DFT results

## amorphous indium gallium zinc oxide with an atomic ratio of In:Ga:Zn = 3:1:1, In atom (bonded to 6 O at 2.13 to 2.20 Å), quenched, defect-free, sample ID 1
LAK on r2SCAN geometries results
remark: such values missed their lab check, which had only other elements; a learned potential made the glass; the sign means little, as η is near 1
¹¹⁵In quadrupolar coupling constant C_Q: -123 MHz

## low-density amorphous InGaZnO$_{4}$ (4.75 g/cm³), In atom (neighbours O at 2.05, 2.10, 2.26 and 2.40 Å; H at 1.76 Å; nearest metal Zn at 3.13 Å; 1.76 Å from the defect) at interstitial H (charge -1; as H on metal; nearest metals In at 1.8 Å, Ga at 2.7 Å, Zn at 2.8 Å, Ga at 3.1 Å and In at 3.3 Å)
LAK on r2SCAN geometries results
remark: such values missed their lab check, which had only other elements; a learned potential made the glass; usually not the lowest form at this charge
¹¹⁵In quadrupolar coupling constant C_Q: -367 MHz
quadrupolar asymmetry parameter η$_{Q}$: 0.76

## amorphous indium gallium zinc oxide with an atomic ratio of In:Ga:Zn = 3:1:2, In atom (bonded to 6 O at 2.07 to 2.41 Å), quenched, defect-free, sample ID 4
r²SCAN results
remark: such values missed their lab check, which had only other elements; a learned potential made the glass
¹¹⁵In quadrupolar coupling constant C_Q: 210 MHz
quadrupolar asymmetry parameter η$_{Q}$: 0.68

## amorphous In-Ga oxide (In:Ga = 3:1), In atom (neighbours O at 2.05, 2.06, 2.28, 2.34 and 2.55 Å; H at 1.88 Å; nearest metal In at 3.19 Å; 1.8 Å from the defect) at an O vacancy holding two H (charge +2; as one H on metal and a hydroxyl; the missing O was bonded to 3 In; nearest metals In at 1.8 Å, In at 2.2 Å, In at 2.3 Å, In at 3.7 Å and In at 3.7 Å)
LAK on r2SCAN geometries results
remark: such values missed their lab check, which had only other elements; a learned potential made the glass
¹¹⁵In quadrupolar coupling constant C_Q: -313 MHz
quadrupolar asymmetry parameter η$_{Q}$: 0.84

## In$_{2}$O$_{3}$ in the amorphous state, In atom (bonded to 6 O; 2.89 Å from the defect) at interstitial H (charge -1; as H on metal; nearest metals In at 1.8 Å, In at 1.9 Å, In at 2.8 Å, In at 2.9 Å and In at 3.5 Å)
HSE06 on r2SCAN geometries results
remark: such values missed their lab check, which had only other elements; a learned potential made the glass; usually not the lowest form at this charge
¹¹⁵In quadrupolar coupling constant C_Q: 183 MHz

## amorphous indium gallium zinc oxide with an atomic ratio of In:Ga:Zn = 2:1:2, In atom (bonded to 5 O; 3.33 Å from the defect) at an O vacancy holding one H (charge +1; as H on metal; the missing O was bonded to 2 Ga and 1 Zn; nearest metals Ga at 1.8 Å, Zn at 2.1 Å, Ga at 2.3 Å, Zn at 2.9 Å and In at 3.2 Å)
HSE06 on r2SCAN geometries results
remark: such values missed their lab check, which had only other elements; a learned potential made the glass
¹¹⁵In quadrupolar coupling constant C_Q: -180 MHz

## amorphous indium gallium zinc oxide with an atomic ratio of In:Ga:Zn = 2:1:1, In atom (bonded to 6 O and 1 H; to 6 O without the defect; 2.32 Å from the defect) at interstitial H (charge -1; as H on metal; nearest metals Ga at 1.5 Å, In at 2.3 Å, In at 2.9 Å, In at 3.1 Å and In at 3.3 Å)
r²SCAN results
remark: such values missed their lab check, which had only other elements; a learned potential made the glass; usually not the lowest form at this charge; includes a lasting rearrangement of the glass
¹¹⁵In quadrupolar coupling constant C_Q: 168 MHz
quadrupolar asymmetry parameter η$_{Q}$: 0.79